First-principles data

crystal	space group	case	functional	remark	ΔE relative to the P3m1 ordered structure (50% unlike pairs) [meV atom⁻¹]
TiSi3O8	P-3m1, No. 164	P3m1 atomic arrangement with 20% mixed pairs	PBE	doubtful: it includes the strain energy of another functional's geometry	16.75